DFT results

Task: estimate the HSE06 hybrid DFT result for SnPb<sub>2</sub>MgTe<sub>2</sub>S<sub>2</sub> (P2/m) (remark: doubtful: the cell and its end members may not have kept one structure).
Answer: energy of mixing from MgPb2SnTe4 and MgPb2SnS4 in the P2/m structure 87.91 meV/atom

Task: estimate the r2SCAN+rVV10 result for SnPb<sub>2</sub>MgTe<sub>3</sub>S (Pm) (remark: doubtful: the cell and its end members may not have kept one structure).
Answer: energy of mixing from MgPb2SnTe4 and MgPb2SnS4 in the P2/m structure 17.05 meV/atom